Computed values

crystal, system, theory, remark, result
an isolated pair of neutral Ti and Bi atoms, "lowest electronic state found, relative to the separate atoms", scalar-relativistic LDA, "not checked against measurements; lacks spin-orbit coupling, which matters here", interatomic potential at 1.1 Å 130.4 eV; interatomic potential at 1.2 Å 87.33 eV; interatomic potential at 1.3 Å 57.61 eV; interatomic potential at 1.4 Å 37.81 eV; interatomic potential at 1.5 Å 24.69 eV; interatomic potential at 1.6 Å 15.73 eV
isolated neutral O–Na atom pair, "lowest electronic state found, relative to the separated-atom limit", scalar-relativistic PBE0, not checked against measurements, interatomic potential at 1.3 Å 4.243 eV; interatomic potential at 1.4 Å 1.499 eV; interatomic potential at 1.5 Å -0.228 eV; interatomic potential at 1.6 Å -1.275 eV
isolated neutral H–Ba atom pair, "lowest electronic state found, relative to the separated-atom limit", scalar-relativistic r²SCAN, not checked against measurements, interatomic potential at 0.05 Å 10381.8 eV; interatomic potential at 0.07 Å 6478.7 eV; interatomic potential at 0.1 Å 3761.2 eV; interatomic potential at 0.125 Å 2612.4 eV; interatomic potential at 0.15 Å 1919.9 eV; interatomic potential at 0.2 Å 1153.5 eV
isolated neutral Mg–La atom pair, "lowest electronic state found, relative to the separated-atom limit", scalar-relativistic ωB97M-V, not checked against measurements, interatomic potential at 0.25 Å 7186.5 eV; interatomic potential at 0.3 Å 4779.1 eV; interatomic potential at 0.35 Å 3282.9 eV; interatomic potential at 0.4 Å 2301.7 eV; interatomic potential at 0.45 Å 1660.5 eV; interatomic potential at 0.5 Å 1234.2 eV
an isolated pair of neutral As and Te atoms, "lowest electronic state found, relative to the separate atoms", scalar-relativistic LDA, not checked against measurements, interatomic potential at 1.4 Å 33.53 eV; interatomic potential at 1.5 Å 20.73 eV; interatomic potential at 1.6 Å 11.92 eV; interatomic potential at 1.8 Å 1.859 eV; interatomic potential at 2 Å -2.482 eV; interatomic potential at 2.2 Å -4.003 eV
isolated neutral Ca–Ga atom pair, "lowest electronic state found, relative to the separated-atom limit", scalar-relativistic Hartree-Fock, not checked against measurements, interatomic potential at 0.5 Å 1151.6 eV; interatomic potential at 0.6 Å 616.0 eV; interatomic potential at 0.7 Å 360.4 eV; interatomic potential at 0.8 Å 227.8 eV; interatomic potential at 0.9 Å 151.1 eV; interatomic potential at 1 Å 102.5 eV
isolated neutral Sn–Os atom pair, "lowest electronic state found, relative to the separated-atom limit", scalar-relativistic LDA, "not checked against measurements; lacks spin-orbit coupling, which matters here", interatomic potential at 1.1 Å 183.8 eV; interatomic potential at 1.2 Å 117.6 eV; interatomic potential at 1.3 Å 75.04 eV; interatomic potential at 1.4 Å 47.64 eV; interatomic potential at 1.5 Å 29.99 eV; interatomic potential at 1.6 Å 18.02 eV
isolated neutral Y–Ir atom pair, "lowest electronic state found, relative to the separated-atom limit", scalar-relativistic r²SCAN, "not checked against measurements; lacks spin-orbit coupling, which matters here", interatomic potential at 1.1 Å 138.1 eV; interatomic potential at 1.2 Å 83.16 eV; interatomic potential at 1.3 Å 48.95 eV; interatomic potential at 1.4 Å 27.45 eV; interatomic potential at 1.5 Å 13.94 eV; interatomic potential at 1.6 Å 5.538 eV
isolated neutral Be–Cl atom pair, "lowest electronic state found, relative to the separated-atom limit", scalar-relativistic r²SCAN, not checked against measurements, interatomic potential at 1.3 Å 1.140 eV; interatomic potential at 1.4 Å -1.513 eV; interatomic potential at 1.5 Å -3.095 eV
isolated neutral Cl–Zr atom pair, "lowest electronic state found, relative to the separated-atom limit", scalar-relativistic CCSD(T), not checked against measurements, interatomic potential at 1.4 Å 21.37 eV; interatomic potential at 1.5 Å 12.49 eV; interatomic potential at 1.6 Å 6.404 eV
an isolated pair of neutral Mn and Kr atoms, "lowest electronic state found, relative to the separate atoms", scalar-relativistic PBE0, not checked against measurements, interatomic potential at 0.25 Å 9365.1 eV; interatomic potential at 0.3 Å 6166.7 eV; interatomic potential at 0.35 Å 4184.7 eV; interatomic potential at 0.4 Å 2851.8 eV; interatomic potential at 0.45 Å 2016.2 eV; interatomic potential at 0.5 Å 1476.2 eV
isolated neutral Os–Pb atom pair, "lowest electronic state found, relative to the separated-atom limit", scalar-relativistic Hartree-Fock, "not checked against measurements; lacks spin-orbit coupling, which matters here", interatomic potential at 2 Å 5.315 eV; interatomic potential at 2.2 Å 1.454 eV; interatomic potential at 2.4 Å -0.130 eV
an isolated pair of neutral Mo and Ag atoms, "lowest electronic state found, relative to the separate atoms", scalar-relativistic LDA, not checked against measurements, interatomic potential at 0.3 Å 11514.8 eV; interatomic potential at 0.35 Å 7915.3 eV; interatomic potential at 0.4 Å 5450.1 eV; interatomic potential at 0.45 Å 3862.0 eV; interatomic potential at 0.5 Å 2832.8 eV; interatomic potential at 0.6 Å 1621.8 eV
isolated neutral Al–Cs atom pair, "lowest electronic state found, relative to the separated-atom limit", scalar-relativistic CCSD(T), not checked against measurements, interatomic potential at 1.3 Å 51.61 eV; interatomic potential at 1.4 Å 37.08 eV; interatomic potential at 1.5 Å 26.53 eV; interatomic potential at 1.6 Å 18.97 eV; interatomic potential at 1.8 Å 9.758 eV; interatomic potential at 2 Å 5.066 eV
isolated neutral Al–Y atom pair, "lowest electronic state found, relative to the separated-atom limit", scalar-relativistic r²SCAN, not checked against measurements, interatomic potential at 0.2 Å 9529.9 eV; interatomic potential at 0.25 Å 5894.3 eV; interatomic potential at 0.3 Å 3838.2 eV; interatomic potential at 0.35 Å 2630.0 eV; interatomic potential at 0.4 Å 1885.9 eV; interatomic potential at 0.45 Å 1396.3 eV
isolated neutral Fe–Ir atom pair, "lowest electronic state found, relative to the separated-atom limit", scalar-relativistic LDA, not checked against measurements, interatomic potential at 0.3 Å 10897.1 eV; interatomic potential at 0.35 Å 7203.4 eV; interatomic potential at 0.4 Å 4868.9 eV; interatomic potential at 0.45 Å 3400.1 eV; interatomic potential at 0.5 Å 2440.6 eV; interatomic potential at 0.6 Å 1312.4 eV
isolated neutral Cr–Mn atom pair, "lowest electronic state found, relative to the separated-atom limit", scalar-relativistic MP2, not checked against measurements, interatomic potential at 0.6 Å 529.3 eV; interatomic potential at 0.7 Å 276.6 eV; interatomic potential at 0.8 Å 151.1 eV; interatomic potential at 0.9 Å 83.27 eV; interatomic potential at 1.8 Å 2.383 eV; interatomic potential at 2 Å 1.100 eV
isolated neutral S–Mo atom pair, "lowest electronic state found, relative to the separated-atom limit", scalar-relativistic CCSD(T), "not checked against measurements; less sure, as one determinant describes the pair poorly", interatomic potential at 1.8 Å -1.729 eV
isolated neutral He–Xe atom pair, "lowest electronic state found, relative to the separated-atom limit", scalar-relativistic CCSD(T), "the same calculation in r2SCAN missed its lab check on noble gases' repulsion below 80 eV; less sure, as one determinant describes the pair poorly", interatomic potential at 0.1 Å 7221.4 eV; interatomic potential at 0.125 Å 5004.1 eV
isolated neutral P–K atom pair, "lowest electronic state found, relative to the separated-atom limit", scalar-relativistic PBE0, not checked against measurements, interatomic potential at 1.6 Å 6.949 eV; interatomic potential at 1.8 Å 3.452 eV; interatomic potential at 2 Å 1.778 eV; interatomic potential at 2.2 Å 0.354 eV; interatomic potential at 2.4 Å -0.509 eV; interatomic potential at 2.6 Å -0.969 eV
isolated neutral P–Ga atom pair, "lowest electronic state found, relative to the separated-atom limit", scalar-relativistic LDA, not checked against measurements, interatomic potential at 0.2 Å 8811.2 eV; interatomic potential at 0.25 Å 5505.8 eV; interatomic potential at 0.3 Å 3577.0 eV; interatomic potential at 0.35 Å 2403.2 eV; interatomic potential at 0.4 Å 1678.0 eV; interatomic potential at 0.45 Å 1215.4 eV
isolated neutral Ar–In atom pair, "lowest electronic state found, relative to the separated-atom limit", scalar-relativistic CCSD(T), not checked against measurements, interatomic potential at 0.7 Å 557.7 eV; interatomic potential at 0.8 Å 337.5 eV; interatomic potential at 0.9 Å 214.2 eV; interatomic potential at 1 Å 142.0 eV; interatomic potential at 1.1 Å 96.94 eV; interatomic potential at 1.2 Å 67.18 eV
an isolated pair of neutral Li and Os atoms, "lowest electronic state found, relative to the separate atoms", scalar-relativistic PBE0, "not checked against measurements; lacks spin-orbit coupling, which matters here", interatomic potential at 0.7 Å 121.5 eV; interatomic potential at 0.8 Å 73.08 eV; interatomic potential at 0.9 Å 44.31 eV; interatomic potential at 1 Å 27.06 eV; interatomic potential at 1.1 Å 16.78 eV; interatomic potential at 1.2 Å 10.72 eV
isolated neutral Te–La atom pair, "lowest electronic state found, relative to the separated-atom limit", scalar-relativistic CCSD(T), not checked against measurements, interatomic potential at 0.9 Å 510.8 eV; interatomic potential at 1 Å 334.5 eV; interatomic potential at 1.1 Å 226.4 eV; interatomic potential at 1.2 Å 157.5 eV; interatomic potential at 1.3 Å 110.9 eV; interatomic potential at 1.4 Å 78.08 eV